With r2SCAN meta-GGA, we obtain for NiMn4N5 (I4/m) a K0 of 233 GPa.
With GGA-PBEsol, we obtain for In8AsO8 (Fm-3m) a K0 of 93 GPa.
With r2SCAN meta-GGA, we obtain for Pt3Ga7 (Im-3m) a K0 of 129 GPa.
Calculations on V2SiO5 (Fddd) with r2SCAN meta-GGA yield a K0 of 201 GPa.
With r2SCAN meta-GGA, we obtain for NbTa4Ti3Gd4Ca3NaO28 (P1) a K0 of 149 GPa.
With r²SCAN+rVV10, we obtain for PtSbSe (P2_13) a K0 of 113 GPa.
Calculations on Cd4KP3 (R-3m) with r²SCAN+rVV10 yield a K0 of 47 GPa.
Calculations on PdNiHf2Ge2 (P-4m2) with r2SCAN meta-GGA yield a K0 of 152 GPa.
Calculations on Pt2ThB2C (I4/mmm) with r2SCAN meta-GGA yield a K0 of 230 GPa.
Calculations on Sc2S3 (C2/m) with r2SCAN meta-GGA yield a K0 of 63 GPa.
Calculations on HfCoAl2 (Cmcm) with r2SCAN meta-GGA yield a K0 of 148 GPa.
With r2SCAN meta-GGA, we obtain for Pt8Si3B (Cm) a K0 of 229 GPa.
Calculations on Ga2MgSe2S2 (R-3m) with r²SCAN+rVV10 yield a K0 of 39 GPa.
With r²SCAN+rVV10, we obtain for TlLa3 (Pm-3m) a K0 of 40 GPa.
Calculations on AuAgAs2Te2 (P2_1) with r²SCAN+rVV10 yield a K0 of 33 GPa.
Calculations on HgCu3 (P6_3/mmc) with r2SCAN meta-GGA yield a K0 of 130 GPa.
With r2SCAN meta-GGA, we obtain for Nb2TaO3 (P4/mmm) a K0 of 268 GPa.
Calculations on CoNiBe2 (I4/mmm) with r2SCAN meta-GGA yield a K0 of 209 GPa.
Calculations on Be2BaS3 (Cmcm) with r2SCAN meta-GGA yield a K0 of 45 GPa.
Calculations on Tc8ZrSc3 (P3m1) with r2SCAN meta-GGA yield a K0 of 207 GPa.
Calculations on Sm6CrO12 (R-3) with r2SCAN meta-GGA yield a K0 of 146 GPa.
With r2SCAN meta-GGA, we obtain for Mo2MgO6 (P4_2/mnm) a K0 of 181 GPa.
Calculations on SiTe2 (I4_1/acd) with r2SCAN meta-GGA yield a K0 of 11 GPa.
With r²SCAN+rVV10, we obtain for WMoS4 (P-3m1) a K0 of 59 GPa.